First-principles data

clean W(110) surface, Zn atom (bonded to 2 C, and to 4 W of the surface) of intact adsorbed ZnEt2, coverage = 0.88/nm2 | r2SCAN ΔSCF on r2SCAN+rVV10 geometries (remark: its lab check passed, but had no case like this; its calibration, in a metal, may not carry over; at best metastable, as a reacted form is lower) | Zn 2p3/2 binding energy (referenced to the Fermi level, calibrated to one measured line): 1021.14 eV
fluorinated wurtzite ZnO(10-10) with 11.9 F per nm², surface Zn atom (bonded to 2 F and 2 O, and to O of the adsorbate; 1.0 Å below the adsorbate-free surface's top heavy atom) beside reacted hexafluoroacetylacetone (enol) (split into C5HF6O2 (on Zn) and H (on O)), coverage = 0.75/nm2 | HSE06 ΔSCF on r2SCAN+rVV10 geometries (remark: its lab check passed, but had no case like this; the surface is metastable, as it has a lower form; its calibration, in a metal, may not carry over; other products may be lower) | Zn 2p3/2 core-level binding energy (CLBE, from the surface's pre-adsorption vacuum level, aligned to one measured peak): 1028.52 eV
Si(100)-(2×1) with two Cl atoms per dimer, one at each end, Zn atom (in CH3Zn; bonded to C, and to Cl of the surface) of reacted ZnMe2 (split into CH3ClZn (with Cl from the slab, with no bond to the surface) and CH3 (on Si)), coverage = 0.85/nm2 | PBEsol ΔSCF on r2SCAN+rVV10 geometries (remark: its lab check passed, but had no case like this; its calibration, in a metal, may not carry over; other products may be lower) | Zn 2p3/2 core-level binding energy (CLBE, from the surface's pre-adsorption vacuum level, aligned to one measured peak): 1028.39 eV
hydroxylated rutile SnO2(110), with 4.7 terminal OH and 4.7 bridging OH per nm², Zn atom (in HOZn; bonded to O, and to 2 O of the surface) of the adsorbed product of the step O-ZnEt* + H2O → O-Zn(OH)* + C2H6 (earlier: ZnEt2 binds at O-H and loses Et as C2H6), coverage 0.78 per nm² | PBEsol ΔSCF on r2SCAN+rVV10 geometries (remark: its lab check passed, but had no case like this; its calibration, in a metal, may not carry over; the product may have lower forms) | Zn 2p3/2 core-level binding energy (CLBE, from the surface's pre-adsorption vacuum level, aligned to one measured peak): 1027.32 eV